crystal & symmetry & case & functional & result \\
\hline
GeTiO4 & P312 & -0.5% biaxial strain in the (0001) plane & DFT (PBEsol) & strain energy Es 0.240 meV atom⁻¹; mean in-plane stress σ∥ (positive = tensile) -0.117 GPa \\
Bi2GaTlO6 & P-6m2 & - & SevenNet-0+D3(BJ) (machine-learned potential) & elastic stiffness coefficient c44 52.06 GPa \\